DFT results

Within r²SCAN+rVV10, Cl2 S1 Sr2 (R-3m, #166) is found to have an E_f of -2.69 eV atom⁻¹. Within PBEsol, Co1 Cr3 Nb2 (R-3m, #166) is found to have an E_f of -0.06 eV atom⁻¹. Within r2SCAN, In2 Li1 Na1 Se4 (I-4, #82) is found to have an E_f of -1.01 eV atom⁻¹. Within HSE06, Cu1 Pd4 (I4/mmm, #139) is found to have an E_f of -0.09 eV atom⁻¹. Ga2 Ge1 Mg1 N4 (I-4, #82) was studied in PBEsol, where its E_f equals -0.63 eV atom⁻¹. Ga1 Ni1 Pd1 Sc1 (F-43m, #216) was studied in PBEsol, where its E_f equals -0.71 eV atom⁻¹. Within r2SCAN, Cs2 O6 Sn1 Te1 (R3, #146) is found to have an E_f of -1.60 eV atom⁻¹. Within PBEsol, Gd1 Nb1 O4 (P2/c, #13) is found to have an E_f of -3.21 eV atom⁻¹. B2 Nb4 S1 Sn1 (P-6m2, #187) was studied in HSE06, where its E_f equals -0.81 eV atom⁻¹. Within PET-OMat-S (machine-learned potential), Cu2 In2 Mg1 S5 (Cm, #8) is found to have an E_f of -0.67 eV atom⁻¹. Ga1 Pt2 Sb1 Ti2 (I-42d, #122) was studied in LDA, where its E_f equals -0.81 eV atom⁻¹. Within r2SCAN, Ge2 O5 Zn1 (C2/c, #15) is found to have an E_f of -1.74 eV atom⁻¹. Bi1 Co1 Ti1 (F-43m, #216) was studied in r2SCAN, where its E_f equals -0.29 eV atom⁻¹. Mo2SSe3 (P-1) was studied in rVV10, where its E_f equals -0.58 eV atom⁻¹. ordered Ba0.5Sr0.5Au2 (P6/mmm, #191) was studied in r2SCAN, where its E_f equals -0.81 eV atom⁻¹. ordered Hg0.75Zn0.25Te (R3m, #160) was studied in SevenNet-0 (machine-learned potential), where its E_f equals -0.25 eV atom⁻¹.